Relaxed structures from a DFT study of Ru on Al's site in Ga7AlAs8 (F-43m)

They can include metastable forms and reference structures, such as a clean host or a free molecule. Learned potentials proposed many of the starting structures, and made any amorphous part.

A periodic cell (Al3As32Ga28Ru, charge -1), relaxed in r2SCAN:
64
Lattice="0 11.3396 0 -11.3396 0 0 0 0 11.3396" pbc="T T T"
Ga -8.504 2.83 0.015
Ga -5.675 5.661 -0.001
As -7.074 1.425 1.434
As -1.415 1.418 1.415
As -9.909 4.26 1.434
As -4.249 4.253 1.423
As -7.082 7.087 1.423
As -1.393 7.095 1.392
As -9.917 9.921 1.416
As -4.241 9.943 1.393
Ga -2.829 0 2.829
Ga -11.338 2.833 2.838
Ga -2.812 5.689 2.809
Ga -11.336 8.506 2.829
Ga -5.644 8.522 2.81
Ga -8.503 11.338 2.839
Ga -5.672 2.878 2.888
Ga -8.457 5.664 2.888
As -9.924 1.412 4.247
As -1.426 4.253 4.25
As -4.192 7.141 4.181
As -7.081 9.909 4.248
As -1.395 9.941 4.241
As -4.252 1.407 4.252
As -9.928 7.084 4.253
As -7.027 4.308 4.413
Ru -5.583 5.754 5.588
Ga -2.817 8.518 5.639
Al -11.331 0.004 5.657
Ga -8.505 2.831 5.67
Ga -2.891 2.878 5.674
Ga -0.001 5.662 5.674
Ga -8.457 8.446 5.675
Ga -5.675 11.335 5.674
As -4.419 4.303 7.036
As -7.034 6.916 7.036
As -7.097 1.406 7.098
As -1.435 1.425 7.073
As -9.93 4.239 7.097
As -1.427 7.087 7.08
As -9.911 9.901 7.074
As -4.249 9.909 7.08
Ga -5.671 2.826 8.511
Ga -0.015 2.83 8.503
Ga -8.511 5.665 8.511
Ga -2.889 5.662 8.458
Ga -5.675 8.448 8.458
Ga 0.001 8.497 8.502
Ga -8.506 11.321 8.504
Ga -2.839 11.337 8.501
As -9.923 1.414 9.922
As -4.246 1.408 9.926
As -7.098 4.238 9.93
As -1.433 4.26 9.909
As -9.928 7.089 9.927
As -4.253 7.084 9.927
As -7.076 9.902 9.91
As -1.417 9.92 9.915
Al -5.658 0.004 11.331
Ga -2.838 2.833 11.337
Al -11.332 5.677 11.332
Ga -8.504 8.498 11.337
Ga -2.83 8.506 11.335
Ga -11.337 11.337 11.336

A periodic cell (Al3As32Ga28Ru, charge -1, atomic moments summing to 1.5 μB), relaxed in r2SCAN:
64
Lattice="0 11.3396 0 -11.3396 0 0 0 0 11.3396" pbc="T T T"
Al 0 5.675 0.002
Al -5.661 11.335 0.001
As -7.074 1.432 1.421
As -1.41 1.419 1.416
As -9.902 4.263 1.423
As -4.245 4.256 1.419
As -7.079 7.093 1.42
As -1.414 7.088 1.4
As -9.917 9.927 1.415
As -4.247 9.923 1.4
Ga -8.496 0.009 2.831
Ga -11.327 2.841 2.831
Ga -2.837 5.698 2.84
Ga -5.636 8.5 2.84
Ga -0.004 8.506 2.819
Ga -2.83 11.333 2.82
Ga -5.662 2.865 2.875
Ga -8.468 5.677 2.876
As -9.919 1.417 4.248
As -4.238 1.405 4.25
As -1.417 4.251 4.243
As -9.932 7.099 4.25
As -7.086 9.919 4.243
As -1.41 9.926 4.239
As -4.286 7.049 4.268
As -7.031 4.304 4.351
Ga -2.842 8.494 5.631
Ga -8.496 2.839 5.669
Ga -2.811 2.815 5.673
Ru -5.653 5.682 5.714
Ga 0 5.666 5.665
Ga -8.519 8.523 5.675
Al -11.337 11.338 5.656
Ga -5.67 11.336 5.665
As -4.284 4.211 7.022
As -7.123 7.051 7.024
As -7.085 1.411 7.092
As -1.397 1.398 7.09
As -9.925 4.25 7.091
As -1.42 7.09 7.075
As -9.937 9.938 7.09
As -4.246 9.915 7.075
Ga -8.504 0 8.503
Ga -11.336 2.832 8.503
Ga -5.646 2.827 8.497
Ga -2.858 5.646 8.453
Ga -8.51 5.69 8.497
Ga -5.688 8.476 8.454
Ga 0 8.501 8.502
Ga -2.836 11.336 8.502
As -9.915 1.421 9.93
As -4.248 1.402 9.934
As -7.08 4.255 9.904
As -1.42 4.253 9.914
As -9.934 7.088 9.934
As -4.257 7.077 9.895
As -7.082 9.915 9.912
As -1.419 9.918 9.918
Ga -8.49 2.846 11.335
Ga -2.834 2.834 11.336
Ga -5.668 5.668 11.334
Ga -8.502 8.503 11.336
Ga -2.839 8.497 11.325
Ga -11.338 11.338 11.336

A periodic cell (Al3As32Ga28Ru, charge +1), relaxed in r2SCAN:
64
Lattice="0 11.3396 0 -11.3396 0 0 0 0 11.3396" pbc="T T T"
Al -0.004 5.682 0.003
Ga -2.825 8.51 0.003
Al -5.653 11.331 0.004
As -7.088 1.422 1.411
As -1.413 1.414 1.412
As -9.915 4.248 1.413
As -4.246 4.251 1.404
As -7.085 7.09 1.405
As -1.427 7.089 1.426
As -9.921 9.923 1.413
As -4.247 9.908 1.427
Ga -8.505 0.007 2.824
Ga -11.331 2.831 2.825
Ga -5.634 2.829 2.822
Ga -2.837 5.647 2.837
Ga -8.506 5.7 2.823
Ga -5.688 8.497 2.839
Ga -0.004 8.51 2.825
Ga -2.825 11.332 2.825
As -9.917 1.419 4.248
As -4.247 1.405 4.247
As -1.404 4.251 4.245
As -9.93 7.089 4.246
As -7.085 9.932 4.244
As -1.428 9.907 4.247
As -7.049 4.285 4.271
As -4.318 7.015 4.319
Ga -2.823 2.831 5.633
Ga -8.505 8.512 5.632
Ga -5.667 -0.001 5.666
Ga -8.505 2.83 5.682
Ru -5.696 5.64 5.691
Ga -11.336 5.67 5.667
Ga -2.839 8.498 5.688
Al -0.004 11.331 5.652
As -4.274 4.289 7.046
As -7.047 7.062 7.047
As -7.082 1.411 7.082
As -1.413 1.422 7.086
As -9.924 4.253 7.082
As -1.405 7.091 7.085
As -9.914 9.921 7.086
As -4.245 9.932 7.085
Ga -8.503 0.004 8.502
Ga -2.825 0.008 8.505
Ga -11.331 2.834 8.502
Ga -5.682 2.831 8.504
Ga -8.505 5.654 8.505
Ga -2.823 5.701 8.505
Ga -11.329 8.511 8.504
Ga -5.633 8.513 8.505
As -9.922 1.413 9.921
As -4.249 1.42 9.916
As -1.415 4.248 9.914
As -7.082 4.253 9.923
As -9.916 7.087 9.917
As -4.247 7.089 9.93
As -7.087 9.922 9.913
As -1.414 9.922 9.92
Ga -11.337 -0.001 11.336
Ga -8.503 2.834 11.329
Ga -2.826 2.831 11.33
Ga -5.667 5.67 11.336
Ga -8.504 8.511 11.33

A periodic cell (Al3As32Ga28Ru, charge -3, atomic moments summing to 1.5 μB), relaxed in r2SCAN:
64
Lattice="0 11.3396 0 -11.3396 0 0 0 0 11.3396" pbc="T T T"
Ga -2.839 2.836 0.004
Ga -8.501 8.498 0.004
As -7.084 1.405 1.402
As -1.42 1.415 1.419
As -4.259 4.244 1.435
As -9.93 4.252 1.403
As -7.09 7.078 1.435
As -1.396 7.088 1.397
As -9.92 9.916 1.419
As -4.247 9.939 1.396
Ga -2.838 0 2.838
Ga -0.006 2.835 2.838
Ga -2.837 5.706 2.835
Ga -11.337 8.498 2.838
Ga -5.628 8.499 2.836
Ga -8.501 11.331 2.838
Ga -5.73 2.86 2.878
Ga -8.474 5.607 2.878
As -9.937 1.4 4.235
As -4.222 7.113 4.219
As -1.396 9.94 4.247
As -4.253 1.422 4.253
As -1.437 4.244 4.258
As -9.913 7.083 4.252
As -7.091 9.899 4.257
As -7.022 4.313 4.356
Ga -8.485 2.851 5.609
Ru -5.591 5.743 5.593
Ga -2.838 8.499 5.624
Al -11.333 0.002 5.654
Ga -2.879 2.86 5.73
Ga 0.001 5.662 5.672
Ga -8.473 8.455 5.73
Ga -5.674 11.336 5.671
As -4.357 4.311 7.025
As -7.023 6.977 7.024
As -7.085 1.437 7.084
As -1.402 1.405 7.084
As -9.898 4.251 7.085
As -1.436 7.078 7.088
As -9.929 9.932 7.083
As -4.259 9.9 7.089
Ga -8.494 0.003 8.494
Ga -11.333 2.842 8.494
Ga -5.61 2.849 8.486
Ga -2.879 5.608 8.473
Ga -8.487 5.727 8.486
Ga -5.729 8.456 8.473
Ga -0.006 8.498 8.5
Ga -2.839 11.33 8.5
As -9.917 1.419 9.917
As -4.236 1.398 9.937
As -7.086 4.25 9.897
As -1.404 4.253 9.928
As -9.938 7.101 9.937
As -4.253 7.083 9.913
As -7.083 9.932 9.928
As -1.42 9.916 9.921
Ga -11.337 0 11.336
Al -5.654 0.001 11.332
Ga -8.494 2.842 11.333
Al -11.334 5.681 11.333
Ga -5.674 5.663 11.338
Ga -2.838 8.497 11.337

A periodic cell (Al3As32Ga28Ru, charge -2, atomic moments summing to 0.7 μB), relaxed in r2SCAN:
64
Lattice="0 11.3396 0 -11.3396 0 0 0 0 11.3396" pbc="T T T"
Ga -8.489 2.846 0.002
Ga -2.84 2.832 0.004
Ga -8.503 8.496 0.004
As -7.072 1.427 1.426
As -1.413 1.419 1.419
As -9.907 4.264 1.425
As -4.25 4.256 1.429
As -7.08 7.086 1.431
As -1.398 7.089 1.388
As -9.917 9.922 1.419
As -4.246 9.937 1.389
Ga -8.497 0 2.839
Ga -11.335 2.84 2.838
Ga -2.821 5.702 2.83
Ga -5.633 8.515 2.831
Ga -0.002 8.502 2.826
Ga -2.834 11.335 2.825
Ga -5.68 2.878 2.899
Ga -8.457 5.655 2.9
As -9.924 1.412 4.243
As -4.215 7.119 4.201
As -1.4 9.937 4.239
As -4.239 1.407 4.256
As -1.43 4.244 4.255
As -9.93 7.096 4.256
As -7.092 9.905 4.255
As -7.018 4.317 4.408
Ru -5.589 5.746 5.605
Ga -2.83 8.507 5.63
Al -11.332 0.003 5.652
Ga -8.496 2.84 5.659
Ga -2.847 2.833 5.712
Ga -0.001 5.661 5.67
Ga -8.502 8.487 5.712
Ga -5.676 11.336 5.67
As -4.367 4.257 6.989
As -7.079 6.968 6.99
As -7.089 1.416 7.098
As -1.399 1.395 7.092
As -9.92 4.247 7.097
As -1.434 7.08 7.081
As -9.94 9.935 7.092
As -4.257 9.903 7.081
Ga -2.892 5.62 8.443
Ga -5.716 8.444 8.443
Ga -5.627 2.834 8.491
Ga -0.002 2.833 8.505
Ga -8.503 5.708 8.491
Ga -0.008 8.495 8.503
Ga -8.503 11.334 8.505
Ga -2.841 11.328 8.503
As -9.915 1.42 9.932
As -4.24 1.4 9.935
As -7.086 4.25 9.898
As -1.425 4.255 9.916
As -9.936 7.096 9.935
As -4.259 7.077 9.899
As -7.081 9.911 9.917
As -1.42 9.915 9.92
Al -5.657 0.002 11.332
Al -11.333 5.678 11.332
Ga -5.674 5.663 11.333
Ga -2.841 8.495 11.327
Ga -11.338 11.337 11.338

A periodic cell (Al3As32Ga28Ru, charge -2, atomic moments summing to 2.2 μB), relaxed in r2SCAN:
64
Lattice="0 11.3396 0 -11.3396 0 0 0 0 11.3396" pbc="T T T"
Ga -2.834 2.837 -0.001
Al -0.001 5.679 0
Ga -8.499 8.502 -0.001
Al -5.658 11.335 0
As -7.089 1.405 1.396
As -1.418 1.413 1.416
As -9.932 4.247 1.396
As -4.25 4.251 1.424
As -7.085 7.087 1.425
As -1.408 7.091 1.407
As -9.923 9.918 1.416
As -4.246 9.928 1.407
Ga -2.838 0.001 2.836
Ga -5.705 2.841 2.839
Ga 0 2.835 2.832
Ga -8.494 5.63 2.839
Ga -2.848 5.709 2.847
Ga -11.335 8.499 2.836
Ga -5.624 8.486 2.848
Ga -8.5 11.337 2.832
As -9.934 1.402 4.244
As -1.424 4.25 4.249
As -7.086 9.911 4.248
As -1.408 9.928 4.244
As -4.252 1.425 4.252
As -7.058 4.277 4.268
As -4.286 7.048 4.285
As -9.911 7.083 4.252
Ga -8.486 2.848 5.617
Ga -2.848 8.486 5.622
Ga -2.84 2.842 5.705
Ga -11.338 5.668 5.669
Ru -5.674 5.661 5.672
Ga -8.494 8.495 5.705
Ga -5.669 11.337 5.668
Al -0.001 11.334 5.657
As -7.082 1.434 7.082
As -1.396 1.405 7.089
As -9.901 4.254 7.08
As -4.271 4.278 7.057
As -7.057 7.065 7.057
As -1.425 7.087 7.085
As -9.931 9.939 7.088
As -4.248 9.91 7.085
Ga -8.495 0.009 8.495
Ga -11.326 2.843 8.494
Ga -5.617 2.847 8.486
Ga -2.84 5.629 8.493
Ga -8.488 5.719 8.487
Ga -5.705 8.496 8.493
Ga 0 8.503 8.499
Ga -2.833 11.337 8.499
As -9.916 1.42 9.915
As -4.243 1.402 9.934
As -1.397 4.247 9.932
As -7.081 4.254 9.899
As -9.934 7.093 9.933
As -4.252 7.083 9.909
As -7.089 9.938 9.931
As -1.418 9.92 9.923
Ga -11.334 0.002 11.334
Ga -8.495 2.842 11.325
Ga -5.669 5.667 11.336
Ga -2.838 8.498 11.334

A periodic cell (Al3As32Ga28Ru, atomic moments summing to 0.7 μB), relaxed in r2SCAN:
64
Lattice="0 11.3396 0 -11.3396 0 0 0 0 11.3396" pbc="T T T"
Ga -8.503 2.832 0
As -7.084 1.421 1.42
As -1.413 1.423 1.413
As -9.914 4.252 1.42
As -4.247 4.257 1.416
As -7.079 7.09 1.417
As -1.407 7.094 1.406
As -9.914 9.923 1.413
As -4.242 9.929 1.407
Ga -8.501 0.002 2.835
Ga -11.334 2.835 2.834
Ga -5.657 2.85 2.848
Ga -8.484 5.68 2.849
Ga -2.826 5.684 2.825
Ga -11.338 8.512 2.824
Ga -5.652 8.511 2.826
Ga -2.824 11.338 2.824
As -9.923 1.412 4.248
As -4.247 1.409 4.246
As -1.418 4.256 4.246
As -9.927 7.088 4.246
As -7.08 9.919 4.247
As -1.409 9.928 4.242
As -7.055 4.28 4.338
As -4.258 7.078 4.256
Ru -5.651 5.683 5.649
Ga -5.669 -0.001 5.668
Ga -8.511 2.825 5.677
Ga -2.85 2.85 5.656
Ga -11.337 5.667 5.668
Ga -8.484 8.484 5.657
Ga -2.827 8.51 5.652
Al -11.338 11.336 5.655
As -7.089 1.409 7.089
As -1.42 1.421 7.083
As -9.927 4.246 7.089
As -4.341 4.281 7.054
As -7.053 6.993 7.054
As -1.417 7.09 7.078
As -9.913 9.914 7.083
As -4.248 9.919 7.079
Ga -2.835 0.002 8.5
Ga -5.677 2.824 8.511
Ga -0.001 2.832 8.503
Ga -8.511 5.658 8.511
Ga -2.85 5.679 8.483
Ga -11.334 8.502 8.501
Ga -5.657 8.485 8.484
Ga -8.504 11.336 8.503
As -9.924 1.412 9.924
As -4.249 1.412 9.923
As -7.089 4.246 9.926
As -1.422 4.252 9.913
As -9.923 7.087 9.922
As -4.247 7.088 9.926
As -7.084 9.914 9.912
As -1.413 9.923 9.914
Ga -2.835 2.835 11.333
Al -11.338 5.681 11.337
Ga -5.67 5.667 11.336
Ga -8.502 8.502 11.333
Ga -2.824 8.512 11.337
Al -5.655 11.336 11.336
Ga 0.001 11.338 11.338

A periodic cell (Al7As64Ga56Ru, charge -2, atomic moments summing to 0.7 μB), relaxed in r2SCAN:
128
Lattice="-11.3396 0 11.3396 0 11.3396 11.3396 -11.3396 11.3396 0" pbc="T T T"
As -1.418 1.415 1.423
As -4.252 4.256 1.412
As -7.091 7.086 1.413
As -9.932 9.912 1.421
Ga -8.516 11.342 2.829
As -4.248 7.087 4.249
As -4.249 1.415 4.252
As -7.087 4.253 4.255
As -1.402 4.255 4.252
As -9.934 7.083 4.255
As -12.764 9.916 4.263
As -7.091 9.924 4.252
As -9.913 12.763 4.256
Al -5.67 5.677 5.669
Ga -8.514 8.508 5.671
Al -11.341 11.346 5.657
Ga -14.166 14.177 5.667
As -7.091 1.415 7.089
As -9.935 4.258 7.087
As -4.254 4.254 7.084
As -12.796 7.088 7.085
As -7.092 7.087 7.09
As -1.408 7.084 7.087
As -15.595 9.924 7.093
As -9.934 9.929 7.084
As -4.253 9.922 7.086
As -12.746 12.761 7.087
As -7.083 12.777 7.08
As -9.888 15.6 7.073
Ga -11.348 2.833 8.514
Ga -5.673 2.836 8.51
Ga -8.515 5.669 8.513
Ga -11.359 8.495 8.488
Ga -5.671 8.509 8.511
Ga -14.179 11.345 8.496
Ga -8.495 11.348 8.488
Ga -2.824 11.333 8.513
Ga -11.318 14.194 8.487
Ga -14.168 17.008 8.507
As -9.922 1.418 9.921
As -12.733 4.252 9.95
As -7.091 4.255 9.93
As -15.598 7.095 9.901
As -9.937 7.091 9.922
As -4.251 7.085 9.925
As -18.428 9.928 9.932
As -12.761 9.925 9.919
As -7.088 9.931 9.924
As -1.409 9.913 9.93
As -4.239 12.731 9.945
As -15.591 12.758 9.927
As -9.921 12.76 9.915
As -12.747 15.592 9.925
As -7.077 15.597 9.897
As -9.897 18.41 9.899
Ga -11.338 0.004 11.343
Ga -14.164 2.833 11.338
Ga -8.517 2.832 11.347
Al -11.333 5.657 11.348
Ga -14.186 8.497 11.333
Ga -8.499 8.495 11.337
Al -17.021 11.347 11.34
Ga -11.34 11.341 11.34
Al -5.661 11.337 11.347
Ga -14.185 14.189 11.348
Ga -8.498 14.192 11.323
Al -11.341 17.024 11.336
Ga -14.169 19.846 11.349
Ga -17.015 17.018 11.36
As -9.934 4.25 12.747
As -4.246 9.93 12.746
As -7.09 12.764 12.746
As -12.75 7.091 12.751
As -7.096 7.094 12.77
As -15.595 9.93 12.751
As -9.922 9.921 12.755
As -18.434 12.75 12.755
As -12.764 12.76 12.758
As -15.605 15.589 12.771
As -9.933 15.595 12.75
As -12.782 18.407 12.78
Ga -14.163 5.669 14.17
Ga -17.011 8.509 14.17
Ga -11.328 8.492 14.189
Ga -14.189 11.348 14.188
Ga -8.507 11.352 14.176
Ga -22.668 14.17 14.165
Ga -17.067 14.203 14.199
Ga -11.364 14.195 14.185
Ga -5.667 14.173 14.171
Ga -19.822 16.961 14.183
Ga -14.268 17.046 14.245
Ga -8.512 17.008 14.173
Ga -11.359 19.844 14.176
Ga -16.994 19.851 14.18
Ga -14.168 22.67 14.17
As -9.888 7.09 15.588
As -12.75 9.928 15.592
As -7.099 9.928 15.58
As -15.602 12.776 15.593
As -9.936 12.766 15.589
As -12.795 15.596 15.603
As -18.348 15.702 15.627
As -15.771 18.388 15.683
Ga -14.165 8.507 17.01
Al -11.331 11.337 17.019
Ga -17.009 11.353 17.009
Ga -19.787 14.225 16.951
Ga -8.513 14.175 17.014
Ga -22.648 17.02 17.002
Ga -11.372 17.014 17.015
Ga -19.816 19.843 17.04
Ga -14.242 19.814 16.976
Ga -17.013 22.669 17.006
Ga -14.179 14.159 17.054
Ru -16.919 16.908 17.088
As -18.297 18.407 18.277
As -9.93 9.927 18.431
As -12.738 12.732 18.436
As -15.54 15.548 18.493
Ga -19.755 17.059 19.757
Ga -22.668 19.848 19.849
Ga -17.05 19.834 19.812
Ga -16.97 14.155 19.856
Ga -14.175 16.977 19.862
Ga -19.854 22.672 19.851
Ga -17.006 17.015 22.661
Ga -19.852 19.848 22.67

A periodic cell (Al7As64Ga56Ru, atomic moments summing to 0.7 μB), relaxed in r2SCAN:
128
Lattice="-11.3396 0 11.3396 0 11.3396 11.3396 -11.3396 11.3396 0" pbc="T T T"
Ga -2.829 2.83 0.008
Ga -5.669 5.67 0.004
Ga -11.335 11.335 0.003
As -1.416 1.405 1.424
As -4.254 4.249 1.42
As -7.088 7.085 1.422
As -9.918 9.918 1.421
Ga -5.673 2.832 2.838
Ga -2.835 5.669 2.837
Ga -11.342 8.504 2.838
Ga -5.669 8.506 2.838
Ga -11.338 14.173 2.835
As -4.252 1.413 4.253
As -1.418 4.249 4.254
As -7.086 4.253 4.256
As -9.923 7.086 4.254
As -4.254 7.085 4.254
As -12.764 9.909 4.26
As -7.086 9.925 4.256
As -9.915 12.763 4.253
Ga -11.343 5.673 5.671
Al -5.672 5.673 5.671
Ga -8.507 8.507 5.672
Ga -2.836 8.505 5.669
Al -11.342 11.343 5.672
Ga -14.175 14.172 5.673
As -7.088 1.413 7.085
As -9.925 4.252 7.085
As -4.256 4.253 7.082
As -12.754 7.083 7.099
As -7.089 7.087 7.085
As -1.419 7.085 7.086
As -15.595 9.915 7.084
As -9.923 9.932 7.083
As -4.255 9.924 7.085
As -12.758 12.753 7.089
As -7.079 12.778 7.086
As -9.925 15.591 7.085
Ga -11.334 2.83 8.509
Ga -5.668 2.833 8.502
Ga -14.137 5.664 8.548
Ga -8.506 5.67 8.503
Ga -11.335 8.51 8.502
Ga -5.673 8.507 8.503
Ga -14.178 11.335 8.502
Ga -8.502 11.35 8.499
Ga -2.832 11.336 8.506
Ga -11.342 14.172 8.504
Ga -14.174 17.004 8.504
As -9.916 1.403 9.921
As -12.732 4.238 9.948
As -7.089 4.25 9.919
As -15.582 7.084 9.933
As -9.925 7.087 9.919
As -4.252 7.087 9.918
As -18.418 9.908 9.915
As -12.759 9.922 9.921
As -7.085 9.932 9.918
As -1.411 9.917 9.923
As -15.592 12.754 9.919
As -9.928 12.756 9.922
As -4.244 12.753 9.928
As -12.755 15.59 9.924
As -7.085 15.588 9.93
As -9.911 18.423 9.915
Ga -8.505 2.832 11.338
Al -11.339 5.675 11.341
Ga -5.674 5.674 11.335
Ga -19.84 8.503 11.338
Ga -14.176 8.513 11.349
Ga -8.509 8.513 11.325
Ga -2.835 8.503 11.34
Al -17.008 11.343 11.337
Ga -11.344 11.338 11.341
Al -5.671 11.341 11.343
Ga -14.177 14.173 11.336
Ga -8.51 14.17 11.343
Al -11.341 17.004 11.339
As -9.942 4.243 12.735
As -7.1 7.09 12.742
As -15.597 15.592 12.75
As -12.761 7.087 12.758
As -15.599 9.931 12.761
As -9.925 9.921 12.755
As -4.255 9.914 12.758
As -18.426 12.763 12.763
As -12.761 12.759 12.757
As -7.089 12.756 12.758
As -9.928 15.592 12.755
As -12.765 18.425 12.767
Ga -8.543 5.678 14.134
Ga -11.353 8.512 14.174
Ga -19.842 11.344 14.177
Ga -14.182 11.349 14.181
Ga -8.508 11.34 14.174
Ga -17.014 14.202 14.188
Ga -11.341 14.173 14.175
Ga -14.194 16.995 14.191
Ga -8.508 17.004 14.177
Ga -17.019 19.826 14.176
Ga -14.176 22.667 14.178
As -9.934 7.09 15.58
As -12.762 9.931 15.598
As -7.091 9.918 15.586
As -15.596 12.777 15.602
As -9.924 12.755 15.593
As -12.757 15.59 15.597
As -18.432 15.695 15.581
As -15.674 18.366 15.646
Ga -11.34 5.672 17.006
Ga -17.012 11.35 17.011
Al -11.338 11.341 17.01
Ga -5.673 11.333 17.006
Ga -19.828 14.204 17.005
Ga -14.181 14.195 17.029
Ga -8.505 14.174 17.008
Ru -17.002 16.945 17.014
Ga -19.832 19.82 16.998
Ga -14.194 19.814 17.018
As -9.916 9.911 18.42
As -12.756 12.757 18.433
As -18.364 18.361 18.351
As -15.577 15.658 18.455
Ga -16.992 14.189 19.85
Ga -19.825 16.992 19.828
Ga -22.674 19.841 19.84
Ga -16.998 19.814 19.829
Ga -19.839 22.666 19.841

A periodic cell (Al7As64Ga56Ru, charge -1), relaxed in r2SCAN:
128
Lattice="-11.3396 0 11.3396 0 11.3396 11.3396 -11.3396 11.3396 0" pbc="T T T"
Ga -2.826 2.819 0.017
As -1.425 1.382 1.429
As -4.249 4.25 1.422
As -7.081 7.095 1.421
As -9.924 9.908 1.419
Ga -5.668 2.829 2.839
Ga -0.015 2.822 2.827
Ga -8.499 5.674 2.836
As -1.425 4.251 4.248
As -9.927 12.759 4.247
As -4.257 1.402 4.255
As -7.082 4.255 4.256
As -9.914 7.093 4.259
As -4.253 7.096 4.252
As -12.776 9.892 4.27
As -7.08 9.947 4.256
Ga -8.499 2.829 5.67
Ga -2.84 2.827 5.667
Ga -11.337 5.677 5.68
Al -5.667 5.676 5.668
Ga -8.498 8.523 5.67
Al -11.348 11.336 5.66
As -7.085 1.401 7.082
As -9.915 4.251 7.089
As -4.256 4.252 7.083
As -12.738 7.095 7.111
As -7.083 7.095 7.082
As -1.419 7.095 7.081
As -15.588 9.897 7.086
As -4.253 9.947 7.082
As -9.903 9.957 7.084
As -12.758 12.752 7.083
As -7.068 12.833 7.068
As -9.93 15.604 7.081
Ga -11.325 2.821 8.509
Ga -5.672 2.828 8.499
Ga -8.505 5.679 8.503
Ga -2.839 5.675 8.498
Ga -11.319 8.53 8.495
Ga -5.668 8.521 8.497
Ga -14.183 11.332 8.495
Ga -8.482 11.396 8.481
Ga -11.343 14.184 8.494
Ga -14.069 5.675 8.609
As -9.909 1.387 9.91
As -7.09 4.252 9.914
As -15.57 7.095 9.938
As -9.92 7.102 9.921
As -4.257 7.094 9.917
As -18.406 9.889 9.901
As -12.753 9.933 9.922
As -1.417 9.908 9.925
As -7.082 9.956 9.9
As -15.594 12.754 9.92
As -9.921 12.775 9.919
As -4.247 12.755 9.931
As -12.758 15.601 9.917
As -7.078 15.599 9.929
As -9.904 18.415 9.904
As -12.702 4.218 9.977
Ga -8.509 2.821 11.325
Ga -16.998 5.678 11.341
Al -11.339 5.682 11.337
Ga -5.68 5.678 11.337
Ga -8.495 8.533 11.317
Al -17.018 11.335 11.328
Al -5.661 11.333 11.349
Ga -11.338 11.354 11.337
Ga -14.181 14.185 11.334
Ga -8.494 14.182 11.341
Al -11.338 17.012 11.338
Ga -11.336 22.666 11.339
Ga -14.182 8.531 11.354
Ga -14.178 19.839 11.353
As -9.976 4.22 12.702
As -7.112 7.097 12.735
As -15.594 15.603 12.749
As -12.757 7.103 12.753
As -9.925 9.932 12.752
As -4.27 9.892 12.776
As -15.594 9.956 12.771
As -18.426 12.76 12.753
As -12.757 12.776 12.755
As -7.083 12.753 12.757
As -9.919 15.598 12.757
As -12.772 18.413 12.775
Ga -8.608 5.677 14.069
Ga -14.172 5.679 14.17
Ga -17.007 8.523 14.177
Ga -11.36 8.532 14.179
Ga -19.85 11.347 14.166
Ga -8.497 11.333 14.18
Ga -14.196 11.396 14.193
Ga -17.058 14.242 14.181
Ga -11.334 14.182 14.182
Ga -14.218 17.016 14.223
Ga -17.005 19.77 14.219
Ga -11.351 19.839 14.181
Ga -14.183 22.644 14.183
As -18.523 15.734 15.499
As -9.941 7.098 15.566
As -7.09 9.899 15.586
As -12.775 9.957 15.593
As -15.606 12.834 15.608
As -9.92 12.752 15.595
As -12.748 15.598 15.598
As -15.727 18.289 15.722
Ga -11.341 5.679 16.995
Ga -14.177 8.521 17.008
Al -11.328 11.333 17.018
Ga -17.006 11.387 17.009
Ga -19.84 14.238 16.959
Ru -17.002 16.753 17.005
Ga -19.793 19.768 17.013
Ga -14.22 19.768 17.002
Ga -17.01 22.648 17.008
Ga -14.18 14.239 17.063
As -18.291 18.28 18.289
As -9.9 9.888 18.406
As -12.75 12.758 18.427
As -15.497 15.728 18.529
Ga -16.956 14.232 19.842
Ga -19.796 17.015 19.798
Ga -22.666 19.843 19.841
Ga -17.015 19.768 19.792
Ga -19.835 22.643 19.835
Ga -14.164 11.347 19.852
Ga -19.84 19.843 22.668
